formation of the [TaO(OH)₄(H₂O)]⁻ anion by H⁺ release from aqueous [TaO(OH)₃(H₂O)₂]
functional: r²SCAN-D4/SMD//B3LYP-D4 with 12 explicit outer waters
remark: the same calculation in ωB97M-V/SMD missed its lab check; the method's mean absolute error on like measurements is 2.6 log units
dissociation constant (pKa, 25 °C): 6.4

free-standing (-101) slab of monoclinic (P21/c) ZrO₂ with 8 cation layers, H₂O adsorbed on both faces, 2 per 35 Å² on each
functional: LDA on r²SCAN+rVV10 geometries
remark: the same calculation in r2SCAN+rVV10 missed its lab check
γ_surf (mean of both faces, relative to the crystal and free H2O at 0 K): -0.03 J/m²
E_ads per H₂O on the clean slab (negative if exothermic): -1.710 eV

amorphous In-Ga-Zn oxide (In:Ga:Zn = 3:1:1), In atom (bonded to 5 O; 2.80 Å from the defect) at interstitial H (charge -1; as H on metal; nearest metals In at 2.0 Å, In at 2.0 Å, In at 2.8 Å, In at 2.9 Å and In at 3.0 Å)
functional: LAK on r²SCAN geometries
remark: such values missed their lab check, which had only other elements; a learned potential made the glass; usually not the lowest form at this charge; includes a lasting rearrangement of the glass
quadrupole coupling constant C_Q of ¹¹⁵In: 234 MHz

reaction chain-C6* → 2 CCC* on Ru/Si-terminated CsCl-type RuSi(110), chain-C6: a chain of bare carbon atoms
functional: harmonic transition-state theory on r²SCAN+rVV10//rev-vdW-DF2
remark: the same calculation in rev-vdW-DF2 missed its lab check on barriers
base-10 logarithm of the forward reaction rate constant in s⁻¹ at 200 °C: -2.7
base-10 logarithm of the forward reaction rate constant in s⁻¹ at 300 °C: 0.0
base-10 logarithm of the forward reaction rate constant in s⁻¹ at 400 °C: 1.9
log10(k_rev/s⁻¹) at 300 °C, per site at unit coverages: 4.8

Si(100)-(2×1):H with one H bonded to each Si of every dimer, band of the scissor of CH2 bonded to C and N (mixed with the antisymmetric deformation of CH3 bonded to C; antisymmetric deformation of CH3 bonded to N; 2 modes per cell) at the reacting site after the step Si-H* + Hf(NEtMe)4 → Si-Hf(NEtMe)3* + HNEtMe, simulation cell of 1.2 nm²
functional: r²SCAN+rVV10
remark: the product may have lower forms
lowest harmonic normal-mode frequency within the band: 1470 cm^-1
highest harmonic frequency in the band: 1490 cm^-1

an isolated pair of neutral Cu and W atoms, lowest electronic state found, relative to the separate atoms
functional: scalar-relativistic r²SCAN
remark: not checked against measurements; lacks spin-orbit coupling, which matters here
E_int at R = 1.6 Å: 6.994 eV
E_int at R = 1.8 Å: 1.386 eV
E_int at R = 2 Å: -0.950 eV
E_int at R = 2.2 Å: -1.809 eV

Ge_In-H complex near the a-HfO₂/a-In₂O₃ interface, depth in a-In₂O₃ = 3.1 Å, relative to interface 1
functional: HISS
remark: one site in one model; not checked against measurements
binding energy E_b referenced to an isolated H atom, positive for a bound state, with the defect charge unchanged at +2: 4.78 eV

P21/c monoclinic phase of Hf₀.₅Zr₀.₅O₂ with Ge dopants occupying 3.12% of cation sites, zero external stress, random alloy modelled by one Zr₁₆Hf₁₅GeO₆₄ SQS
functional: GGA-PBEsol
remark: not checked against measurements
⟨ε_∞⟩: 5.13

Ir(111), with a quarter layer of O in fcc hollows (2×2), N atom (bonded to H and 2 Si; donating an H bond to O) of intact adsorbed SiMe3(NHSiMe3), coverage 0.98 per nm²
functional: RPBE ΔSCF on r²SCAN+rVV10 geometries
remark: its lab check passed, but had no case like this
E_B(N 1s) (E_F = 0, calibrated to one experimental line): 396.90 eV

P at the Rh/TaN coincidence phase boundary, (111) plane of Rh against the Ta-terminated (0001) plane of WC-type TaN, 1.00 nm² of interface per solute atom, surface cell ratio 16:13, relative rotation 13.9°, residual TaN strain 1.5% / 1.5%
functional: GGA-PBEsol
remark: the same calculation in r2SCAN missed its lab check; an idealized interface, with no sites tried inside the TaN; the conductor would break within itself first
Rice-Wang change in cleavage work per impurity atom (negative when embrittling), impurity left on the TaN side of the cleaved interface: -1.41 eV

rearranged form of bare β-Si3N4(0001), recoil ejection of N from the surface, kick along the outward normal to the N atom, which has 2 N-Si bonds to the surface and is outermost, 1.50 nm² cell at 0 K
functional: r²SCAN+rVV10 on r²SCAN geometries
remark: not checked against measurements
frozen-geometry removal energy E_rem of neutral N: 7.54 eV

aqueous SiH₂(SiH₃)-H + HF₂⁻ reaction (Si-H cleavage, Si cluster model), 3 additional explicit water molecules, 1 M etchant, associative mechanism
functional: ωB97M-V/C-PCM//B3LYP-D4
remark: this method missed its lab check; the change with temperature is unreliable
log10 of the reaction rate per bond in 1/s from the Eyring equation at 80 °C with 1 M etchant: 0.3

4H-CSi, gallium at an interstitial site (Gaᵢ), in the lowest-lying minimum on its diffusion path
functional: GGA-PBEsol
remark: a rival form or path lies close; not checked against measurements
lowest diagonal component of the elastic dipole tensor in its principal axes, for charge state +3 and a Fermi level at the valence band edge (positive if it swells the crystal): 8.9 eV
median eigenvalue of P_ij for q = +3 and E_F = E_v (positive = lattice expansion): 22.4 eV
largest principal elastic dipole component, q = +3, Fermi level referenced to and set at the VBM (positive sign for lattice dilation): 22.8 eV

amorphous GeS2, one He atom, at one cell's bottleneck, centred 2.71 Å from the nearest atom of the undisturbed glass, closest contact He to S 2.75 Å, at the transition state
functional: r²SCAN+rVV10
remark: a learned potential made the glass
net atomic charge on He (Bader): -0.02 e
maximum atomic displacement of the glass: 0.33 Å
distortion energy of the glass matrix: 0.03 eV

AlEt3 adsorbed on dried amorphous SiO2, with strained, exposed Si and 1.4 free OH per nm², coverage 0.69 per nm², reacted: split into AlC4H10 (on O) and C2H5 (on Si), 1 Al-C bond opened
functional: ωB97M-V//r²SCAN+rVV10
remark: the same calculation in r2SCAN+rVV10 missed its lab check; one small patch, and a learned potential made the glass; counts from the monomer, though the vapour can be largely dimers; the surface is metastable, as it has a lower form; other products may be lower
adsorption energy of the reacted state relative to the gas-phase molecule (negative if exothermic): -4.00 eV

surface reaction Si₃H₈* + Br* → SiH₃SiH₂SiH₂* + HBr* on the Si-terminated Mo₅Si₃(110) surface
functional: harmonic transition-state theory on optB88-vdW//rev-vdW-DF2
remark: the same calculation in rev-vdW-DF2 missed its lab check on barriers; a bond is so stretched that an adsorbate may be little more than its pieces; only an estimate, as no saddle converged; a reactant or product has no intact minimum
log10(k_rev/s⁻¹) at 300 °C, per site at unit coverages: 13.1

gas-phase reaction SiCl(CH3)3 + SiH3OSiOSiH3 → Si(CH3)3(SiCl(OSiH3)2), second reactant: a molecular model of a twofold Si, which is a silylene; surface modeled: silica
functional: transition-state theory with Eckart tunneling on ωB97M-V//ωB97X-D3(BJ)
remark: not checked against measurements
log10(k_∞/k_coll) at 100 °C: -15.5
log10(k_∞/k_coll) at 200 °C: -13.6
log10(k_∞/k_coll) at 300 °C: -12.3
log10(k_∞/k_coll) at 400 °C: -11.4

electron-attachment-induced cleavage of vapor-phase RuO₂H into neutral RuO₂ and the atomic hydrogen anion
functional: PBE0-D3(BJ)//ωB97X-D3(BJ)
remark: not checked against measurements
thermochemical onset at 0 K: 2.03 eV

C-doped InP (F-43m, 7.3×10²⁰ cm⁻³, 3.7% of In sites substituted), periodic array of neutral dopants, at the undoped r2SCAN+rVV10 lattice, site symmetry 3m, no spin-orbit coupling
functional: r2SCAN meta-GGA
remark: not checked against measurements
calculated forbidden energy gap of the dopant-free host: 1.083 eV

atomic Mo adlayer on molybdenum (321), A = 1.11 nm²
functional: rev-vdW-DF2
remark: not checked against measurements
average formation energy per adsorbed species at 0.9 per square nanometre, referred to solid molybdenum: 0.53 eV
average formation energy per adsorbed species at 5.4 per square nanometre, referred to solid molybdenum: -0.02 eV
average formation energy per adsorbed species at 10.8 per square nanometre, referred to solid molybdenum: 0.00 eV
average formation energy per adsorbed species at 16.2 per square nanometre, referred to solid molybdenum: 0.00 eV

the gas-phase reaction ReCl → Re + Cl
functional: a collision-limit estimate on r²SCAN-D4//PBE0-D3(BJ)
remark: not checked against measurements; a ground state's spin is unsure
log10 k_∞ (s⁻¹), upper bound, 200 °C: -21.7
log10 k_∞ (s⁻¹), upper bound, 300 °C: -15.4
log10 k_∞ (s⁻¹), upper bound, 400 °C: -10.9

LaPdSb (No. 194), after r2SCAN structural relaxation
functional: r²SCAN + spin-orbit coupling + Boltzmann transport with a constant mean free path
remark: the same calculation in r2SCAN missed its lab check; without dispersion, so weakly bound layers or chains may lie too far apart; so anisotropic that a polycrystal's value can lie far from the mean
ordinary R_H at 295 K (H ∥ a, low-field limit, negative if electron-like): 24.1 ×10⁻¹⁰ m³/C
ordinary Hall resistivity per unit field ρ_H/B at 295 K for weak B along c (negative for electron-like conduction): 1.00 ×10⁻¹⁰ m³/C
ordinary R_H at 295 K (low-field limit, directional average, negative if electron-like): 16.4 ×10⁻¹⁰ m³/C

bare W(110) surface, (cyclopentadienyl)tris(dimethylamido)hafnium adsorbed on a full inhibitor layer of CF3COOH (bound by CF3COOH → C2OF3* + O* + ½ H2; 3.4 per nm²), less one molecule per cell,, supercell area of 1.48 nm²
functional: r²SCAN+rVV10
remark: not checked against measurements
energy of molecular adsorption, with negative values meaning bound: -1.46 eV

gaseous Nb(NEt2)3⁻, quartet, anion of: tris(diethylamido)niobium
functional: ωB97X-D3(BJ)
Nb–N distance (center to ligand): 2.106 Å
N–Nb–N interatomic angle: 120 degrees